Computed values

[GGA-PBE] rutile-type IrO₂, (100) surface, slab thickness = 11.4 Å: average distance from each atom to its closest neighbor = 1.976 angstrom, slab thickness d between the centres of the outermost atoms = 11.06 angstrom, minimum nearest-neighbour distance = 1.960 angstrom
[rev-vdW-DF2] InBr (indium bromide) [No. 63], two-dimensional crystal, N = 2 layers: average distance from each atom to its closest neighbor = 3.026 angstrom, out-of-plane distance between the outermost atoms = 9.715 angstrom, average layer-to-layer distance = 6.171 angstrom
[PBE+D3(BJ)] HfVS4 [P2/m], sheet, 2 layers: average distance from each atom to its closest neighbor = 2.408 angstrom, out-of-plane distance between the outermost atoms = 8.603 angstrom, average layer-to-layer distance = 5.619 angstrom
[GGA-PBE] ZrNb2 [Fmmm], (010) surface, 14.8 Å film: average distance from each atom to its closest neighbor = 2.824 angstrom, slab thickness d between the centres of the outermost atoms = 12.56 angstrom, minimum nearest-neighbour distance = 2.718 angstrom
[GGA-PBE] cubic CaF₂, (111) surface, slab thickness = 6.4 Å: average distance from each atom to its closest neighbor = 2.369 angstrom, slab thickness d between the centres of the outermost atoms = 4.791 angstrom, minimum nearest-neighbour distance = 2.356 angstrom
[GGA-PBE] NaCl-type HfC, (001) surface, slab thickness = 18.6 Å: average distance from each atom to its closest neighbor = 2.285 angstrom, slab thickness d between the centres of the outermost atoms = 16.28 angstrom, minimum nearest-neighbour distance = 2.218 angstrom
[DFT-LDA] MgO (magnesium oxide) [No. 225], (001) surface, slab thickness = 6.2 Å: average distance from each atom to its closest neighbor = 2.073 angstrom, slab thickness d between the centres of the outermost atoms = 4.209 angstrom, minimum nearest-neighbour distance = 2.065 angstrom
[r²SCAN] HfSi₂C₃ [No. 36], (110) surface, slab thickness = 5.0 Å: average distance from each atom to its closest neighbor = 1.875 angstrom, slab thickness d between the centres of the outermost atoms = 3.764 angstrom, minimum nearest-neighbour distance = 1.825 angstrom
[GGA-PBEsol] SnC [Fm-3m], (001) surface, 11.9 Å film: average distance from each atom to its closest neighbor = 2.337 angstrom, slab thickness d between the centres of the outermost atoms = 9.431 angstrom, minimum nearest-neighbour distance = 2.317 angstrom
[GGA-PBE] PbGe [F-43m], (110) surface, 9.1 Å film: average distance from each atom to its closest neighbor = 2.776 angstrom, slab thickness d between the centres of the outermost atoms = 7.548 angstrom, minimum nearest-neighbour distance = 2.752 angstrom
[GGA-PBEsol] delafossite CuInO₂, (11-20) surface, slab thickness = 9.9 Å: average distance from each atom to its closest neighbor = 1.894 angstrom, slab thickness d between the centres of the outermost atoms = 8.273 angstrom, minimum nearest-neighbour distance = 1.801 angstrom
[PBE+D3(BJ)] 2H-NbS2 [P63/mmc], sheet, 5 layers: average distance from each atom to its closest neighbor = 2.467 angstrom, out-of-plane distance between the outermost atoms = 27.08 angstrom, average layer-to-layer distance = 5.985 angstrom
[GGA-PBE] HfNF [Pmn21], (100) surface, 6.6 Å film: average distance from each atom to its closest neighbor = 2.002 angstrom, slab thickness d between the centres of the outermost atoms = 5.235 angstrom, minimum nearest-neighbour distance = 1.951 angstrom
[GGA-PBEsol] TaPtSi₂ (tantalum platinum silicide) [No. 31], (100) surface, slab thickness = 5.2 Å: average distance from each atom to its closest neighbor = 2.450 angstrom, slab thickness d between the centres of the outermost atoms = 3.844 angstrom, minimum nearest-neighbour distance = 2.350 angstrom
[GGA-PBE] HfZrCN [No. 31], (100) surface, slab thickness = 4.8 Å: average distance from each atom to its closest neighbor = 2.106 angstrom, slab thickness d between the centres of the outermost atoms = 3.178 angstrom, minimum nearest-neighbour distance = 2.030 angstrom
[PBE+D3(BJ)] InGaSe2 [Pmn21], sheet, 2 layers: average distance from each atom to its closest neighbor = 2.510 angstrom, out-of-plane distance between the outermost atoms = 13.32 angstrom, average layer-to-layer distance = 8.169 angstrom
[GGA-PBEsol] ferroelectric orthorhombic HfO₂, (100) surface, slab thickness = 7.8 Å: average distance from each atom to its closest neighbor = 1.986 angstrom, slab thickness d between the centres of the outermost atoms = 7.285 angstrom, minimum nearest-neighbour distance = 1.955 angstrom
[GGA-PBEsol] zincblende CdO, (110) surface, slab thickness = 3.6 Å: average distance from each atom to its closest neighbor = 2.073 angstrom, slab thickness d between the centres of the outermost atoms = 1.878 angstrom, minimum nearest-neighbour distance = 2.073 angstrom
[GGA-PBEsol] ordered ZnS₀.₆Se₀.₄ [No. 160], (11-20) surface, slab thickness = 5.8 Å: average distance from each atom to its closest neighbor = 2.292 angstrom, slab thickness d between the centres of the outermost atoms = 4.290 angstrom, minimum nearest-neighbour distance = 2.238 angstrom
[r²SCAN] ordered CdS₀.₇₅Te₀.₂₅ [No. 166], (11-20) surface, slab thickness = 7.8 Å: average distance from each atom to its closest neighbor = 2.585 angstrom, slab thickness d between the centres of the outermost atoms = 7.293 angstrom, minimum nearest-neighbour distance = 2.514 angstrom
[GGA-PBEsol] cubic BAs [F-43m], (110) surface, 6.8 Å film: average distance from each atom to its closest neighbor = 2.023 angstrom, slab thickness d between the centres of the outermost atoms = 5.421 angstrom, minimum nearest-neighbour distance = 1.999 angstrom
[GGA-PBE] intermetallic GaAl₂ [No. 139], (001) surface, slab thickness = 11.7 Å: average distance from each atom to its closest neighbor = 2.886 angstrom, slab thickness d between the centres of the outermost atoms = 10.24 angstrom, minimum nearest-neighbour distance = 2.830 angstrom
[GGA-PBEsol] intermetallic CoAl, slab model of the (001) surface, thickness t ≈ 12 Å (ordered-cell indices), Ag substitution at the outermost Al sites: average distance from each atom to its closest neighbor = 2.444 angstrom, out-of-plane distance between the outermost atoms = 10.81 angstrom, distance from a substituted site to the nearest host atom in the film = 2.595 angstrom
[GGA-PBEsol] ordered W₀.₅Mo₀.₅ [No. 74], (010) surface, slab thickness = 6.7 Å: average distance from each atom to its closest neighbor = 2.658 angstrom, slab thickness d between the centres of the outermost atoms = 4.297 angstrom, minimum nearest-neighbour distance = 2.655 angstrom